Calculated properties

[LAK ΔSCF on r²SCAN geometries] TiN(001)/a-HfO2/TiN(001) MIM structure with 5.2 added oxygen atoms per nm², O atom (bonded to 5 Ti at 2.05 to 2.23 Å; 0.1 Å from the defect's centre; in the electrode's outer plane) at an N vacancy (in the electrode's outer plane) in a stack (remark: atoms' shifts narrowly missed their lab check; one small model of the interface; the stack has a lower, rebuilt form; atoms move off their sites): core-level O 1s binding-energy shift (relative to the same atom without the defect) = 1.12 eV
[r²SCAN-D4//ωB97X-D3(BJ)] exchange reaction MoO2Br2(g) + Zn(C2H5)2(g) → MoO2(C2H5)Br(g) + Zn(C2H5)Br(g) (remark: not checked against measurements): activation enthalpy at 298 K (from separated reactants, singlet path) = -2.4 kJ/mol
[BEEF-vdW on rev-vdW-DF2 geometries] bare monoclinic ZrO2(-111) substrate, ordered monolayer of the amine C8H19N (R-NH2 → RNH2*, R = octyl) (remark: not checked against measurements; a small difference, which magnifies errors): reaction energy per added molecule (on going from 2.25 to 4.51 per nm², negative if favourable) = -0.7 eV
[CCSD(T)//ωB97X-D3(BJ)] gas-phase dissociation SiHMe(OEt)2 → SiH(OEt)2 + CH3 (remark: not checked against measurements): bond dissociation energy at 0 K = 4.06 eV
[PBE0-D3(BJ)//ωB97X-D3(BJ)] the gas-phase dissociative electron attachment e⁻ + PdCl2(PMe3) → PdCl(PMe3) + Cl⁻ (remark: not checked against measurements): thermochemical threshold energy at 0 K = -0.23 eV
[transition-state theory on optB88-vdW//r²SCAN+rVV10] amorphous Ta2O5 with 4.7 OH per nm², reaction [C6H6N]* + MoO2Cl2 → Cl* + [C6H6N]MoO2Cl at a full inhibitor layer of aniline (bound by aniline + OH* → C6H6N* + H2O; 3.9 per nm²), less one molecule per cell,, 1.27 nm² cell, gas at 10 Pa (remark: not checked against measurements; one patch of a glass that a learned potential made; the slab has a lower form; with estimated vibrations): log10 of the rate constant of the reaction from the adsorbed state in s⁻¹ (400 °C) = 7.5
[RPBE] Cl2 on unpassivated, bare Mo(110), coverage 0.89 per nm², reacted: split into 2 × Cl (on Mo), 1 Cl-Cl bond opened: shortest bond from adsorbate Cl to surface Mo = 2.53 Å
[r²SCAN + Landauer transport] L12 Al3Sc Σ5 (210)[001] symmetric tilt boundary with Mn replacing Sc, areal solute density 0.89 atoms/nm² (remark: this method missed its lab check on pure metals' clean boundaries; what a magnetic solute adds depends strongly on the functional; may not be converged): specific resistance added to the clean boundary's = 0.16 fΩ m², specific resistance = 1.70 fΩ m², mean electron reflection probability = 49.5 %, Landauer conductance per area = 0.2911 ×10¹⁵ S/m²
[r²SCAN-D4//ωB97X-D3(BJ)] gas-phase electron-impact dissociative ionization MoO2I + e⁻ → I⁺ + MoO2 + 2e⁻ (remark: not checked against measurements; includes a large, rough spin-orbit shift): thermochemical threshold energy at 0 K = 13.65 eV
[DD-RSH-CAM] As2Se3 (C2/m), B on As's site, on the 4i site with 6 Se neighbours at a mean 2.69 Å: distance from the B atom to its nearest neighbour, Se (charge 0) = 2.05 Å, displacement of the B atom from the lattice site (charge 0) = 0.83 Å, distance from the B atom to its nearest neighbour, Se (charge -2) = 2.04 Å, displacement of the B atom from the lattice site (charge -2) = 0.80 Å
[r²SCAN] HfZrO4 (Pc), Ta on Hf's site, polar orthorhombic phase, Hf and Zr in alternate (001) planes, charge +1: Bader charge of O (one atom 1.9 Å from the defect's centre) = -1.26 e, Bader charge of O (mean over 3 atoms 2.0 Å from the defect's centre) = -1.30 e, Bader charge of O (one atom 2.1 Å from the defect's centre) = -1.30 e, Bader charge of O (mean over 2 atoms 2.2 Å from the defect's centre) = -1.32 e, Bader charge of O (one atom 3.3 Å from the defect's centre) = -1.32 e, Bader charge of Zr (mean over 2 atoms 3.4 Å from the defect's centre) = 2.67 e
[r²SCAN+rVV10//rev-vdW-DF2] surface reaction CHCHCHCHC(ads) + O(ads) → CCHCHCHC(ads) + OH(ads) on Ir(111) (remark: not checked against measurements): reaction energy (each species adsorbed separately) = 0.08 eV
[LAK on r²SCAN geometries] amorphous In2O3, O atom (of a hydroxyl; neighbours In at 2.15 Å (which has 5 O), In at 2.22 Å (5 O), In at 2.44 Å (6 O); H at 0.967 Å; 0.97 Å from the defect) at interstitial H (charge -1; as a hydroxyl; nearest metals In at 2.5 Å, In at 2.5 Å, In at 2.6 Å, In at 2.8 Å and In at 2.8 Å) (remark: such values missed their lab check; a learned potential made the glass; it may ionize in a larger cell; metals trap two of the electrons, and in HSE06 such forms are almost never as stable as charge +1; includes a lasting rearrangement of the glass): quadrupole coupling C_Q of ¹⁷O = -6.80 MHz, field-gradient asymmetry η = 0.15
[r²SCAN on r²SCAN+rVV10 geometries] bare NiSi(010), in the setting Pnma, whose b is the shortest axis, F atom (in F5W; bonded to W, and to Si of the surface) of reacted WF6 (split into F5W (on Si) and F (on Si)), coverage 0.89 per nm² (remark: the thin slab distorts; the surface is metastable, as it has a lower form; other products may be lower): Bader charge of F (ground state) = -0.84 e, Bader charge of F (with the core hole, counting its charge) = -0.10 e, adsorbate's gain of Bader electrons with the core hole (which overstates the charge transfer) = 0.53
[HSE06 on r²SCAN+rVV10 geometries] ZrO2 (polar orthorhombic, No. 29) doped with Y and Ta on 6.25% and 6.25% of the cation sites respectively, (001) film with ε_xx = ε_yy = 0% in the film plane, one Zr28Y2Ta2O64 SQS supercell, homogeneous reversal via space group Pbcm, O atoms traversing the cation planes: calculated band gap (at the transition state) = 5.3 eV
[RPBE ΔSCF on r²SCAN+rVV10 geometries] TiN(100) (clean surface), C atom (bonded to 3 H and N; one of 8 alike) of intact adsorbed Hf(NMe2)4, adsorption density 0.86 nm⁻² (remark: its lab check passed, but had no case like this; the hole is probably overscreened in this small cell): core-level C 1s binding energy (from the Fermi level, calibrated to one measured line) = 286.55 eV
[PBE0-D3(BJ)//ωB97X-D3(BJ)] gaseous Zn(nBu), name: butylzinc (remark: not checked against measurements): vertical ionization energy = 6.93 eV, adiabatic ionization energy = 6.74 eV, vertical electron affinity = 0.61 eV, adiabatic electron affinity = 0.72 eV, anion vertical detachment energy = 0.78 eV
[RPBE//r²SCAN+rVV10] ruthenium (0001) surface, bare before adsorption, with 7.9 × 10¹⁴ F atoms/cm² adsorbed, removal of one surface atom as RuF4(g), 0.76 nm^2 surface supercell (remark: not checked against measurements; an upper bound): removal energy (at the easiest site found, with any ligands taken from the surface) = 4.81 eV
[CCSD(T)//ωB97X-D3(BJ)] gas-phase dissociative electron attachment e⁻ + AsHEt → AsH⁻ + C2H5 (remark: not checked against measurements): thermochemical threshold energy at 0 K = 1.31 eV
[PBEsol on rescaled r²SCAN geometries] IrSi (Pnma), H migration by the interstitial mechanism (remark: not checked against measurements): migration barrier for diffusion along [010] (without zero-point energy) = 0.44 eV, migration barrier for diffusion along [010] (with zero-point energy from r2SCAN) = 0.49 eV
[HSE06 (relaxed in HSE06)] substitutional F at the O site in low-density amorphous InGaZnO4 (ρ = 4.75 g/cm³) (remark: a learned potential made the glass; not checked against measurements): standard deviation over sites of the reaction energy of filling the O vacancy (from ½F2, charge 0 when empty and +1 when filled, Fermi level at the conduction band minimum) = 0.41 eV
[scalar-relativistic Hartree-Fock] isolated neutral Mo–Ag atom pair, lowest potential curve found, separated-atom asymptote set to zero (remark: not checked against measurements): interaction energy (0.7 Å apart) = 966.7 eV, interaction energy (0.8 Å apart) = 565.0 eV, interaction energy (0.9 Å apart) = 337.7 eV, interaction energy (1 Å apart) = 209.1 eV, interaction energy (1.1 Å apart) = 133.6 eV, interaction energy (1.2 Å apart) = 87.83 eV
[r²SCAN on HSE06 geometries] 4H-SiC (P63mc), interstitial Fe, 4H polytype, charge +1, spin 3/2, about C3v symmetry, nucleus: Si with 4 C at 1.86 to 1.88 Å, 3.93 Å from the atom with the most spin, mean of 3 alike: net spin on the atom (in its Voronoi cell) = 0.017 electrons
[transition-state theory on ωB97M-V//r²SCAN+rVV10] a-TiO2 with an OH site density of 4.1 sites/nm², reaction EtOH → OEt* + H* (by O-H scission; EtOH = ethanol), 1.46 nm² periodic slab, gas held at 10 Pa (remark: r2SCAN+rVV10 missed its lab check on sticking probabilities; one patch of a glass that a learned potential made; the saddle may be that of another motion; with estimated vibrations): log10 of the rate constant of the reaction from the adsorbed state in s⁻¹ (250 °C) = 7.3